Simulation summary

Compound & Space group & System & Method & Result \\
\hline
Mg3InSn4 & Pmmm & - & PET-MAD-S 1.6 (machine-learned potential) & formation energy from the elements -0.04 eV/atom \\
Mg2HgZnSe3S & Cm & at 3 GPa & HSE06 hybrid DFT & computed bandgap energy 2.39 eV \\